{"compound": "a-Hf17.3Si12.9Al3.7O66", "method": "r²SCAN", "remark": "a learned potential made the glass", "zero-frequency dielectric constant": 10.8}
{"compound": "amorphous Hf89Al11 oxide", "method": "r²SCAN", "remark": "a learned potential made the glass", "zero-frequency dielectric constant": 17.1}
{"compound": "amorphous Zn72Hf14Si14 oxide", "method": "r²SCAN", "remark": "a learned potential made the glass", "zero-frequency dielectric constant": 12.6}
{"compound": "a-Si31.1Al7.9B2.5O20.5N38.1", "method": "r²SCAN", "remark": "a learned potential made the glass", "zero-frequency dielectric constant": 8.17}
{"compound": "amorphous Si65Al21Zr14 oxynitride with 51% N", "method": "r²SCAN", "remark": "a learned potential made the glass", "zero-frequency dielectric constant": 9.01}
{"compound": "amorphous Si56Al44 oxynitride with 17% N", "method": "r²SCAN", "remark": "a learned potential made the glass", "zero-frequency dielectric constant": 6.17}
{"compound": "a-In21Ge9.6Sn6.3O63.2", "method": "r²SCAN", "remark": "a learned potential made the glass", "zero-frequency dielectric constant": 13.6}
{"compound": "a-Si32.1Al9O21.2N37.7", "method": "r²SCAN", "remark": "a learned potential made the glass", "zero-frequency dielectric constant": 7.81}
{"compound": "amorphous Si53C40H7 at 2.543 g/cm³", "method": "r²SCAN", "remark": "a learned potential made the glass", "zero-frequency dielectric constant": 12.9}
{"compound": "amorphous Si49Ge14Te37", "method": "r²SCAN", "remark": "a learned potential made the glass", "zero-frequency dielectric constant": 14.5}
{"compound": "amorphous indium-germanium-tellurium (19 at.% In, 24 at.% Ge and 57 at.% Te)", "method": "r²SCAN", "remark": "a learned potential made the glass", "zero-frequency dielectric constant": 26.4}
{"compound": "amorphous germanium-arsenic-selenium (25 at.% Ge, 40 at.% As and 35 at.% Se)", "method": "r²SCAN", "remark": "a learned potential made the glass", "zero-frequency dielectric constant": 13.2}
{"compound": "a-Hf19.3Al10.9Ti4.9O64.9", "method": "r²SCAN", "remark": "a learned potential made the glass", "zero-frequency dielectric constant": 17.3}
{"compound": "amorphous Si58B21Ca21 oxynitride with 29% N", "method": "r²SCAN", "remark": "a learned potential made the glass", "zero-frequency dielectric constant": 7.60}
{"compound": "amorphous Ge24As8Se68", "method": "r²SCAN", "remark": "a learned potential made the glass", "zero-frequency dielectric constant": 7.77}
{"compound": "a-(Si0.11Te0.89)O2", "method": "r²SCAN", "remark": "a learned potential made the glass", "zero-frequency dielectric constant": 19.2}
{"compound": "amorphous B63Si20Ba17 oxide", "method": "r²SCAN", "remark": "a learned potential made the glass", "zero-frequency dielectric constant": 6.12}
{"compound": "amorphous arsenic-selenium-sulfur (35 at.% As, 34 at.% Se and 31 at.% S)", "method": "r²SCAN", "remark": "a learned potential made the glass", "zero-frequency dielectric constant": 9.66}
{"compound": "a-IGTO (Sn:In:Ga = 63:29:8)", "method": "r²SCAN", "remark": "a learned potential made the glass", "zero-frequency dielectric constant": 14.3}
{"compound": "amorphous Si33Ge17S50", "method": "r²SCAN", "remark": "a learned potential made the glass", "zero-frequency dielectric constant": 8.13}
{"compound": "a-Al33.9Si5.1O61", "method": "r²SCAN", "remark": "a learned potential made the glass", "zero-frequency dielectric constant": 7.79}
{"compound": "a-Hf–Si–Al–O–N (21.2 at.% Hf, 11 at.% Si, 4.4 at.% Al, 48.2 at.% O and 15.2 at.% N)", "method": "r²SCAN", "remark": "a learned potential made the glass", "zero-frequency dielectric constant": 13.8}
{"compound": "a-Zr29.9Al2Y2O66", "method": "r²SCAN", "remark": "a learned potential made the glass", "zero-frequency dielectric constant": 24.9}
{"compound": "a-Al27.3Si10.6O62.1", "method": "r²SCAN", "remark": "a learned potential made the glass", "zero-frequency dielectric constant": 6.94}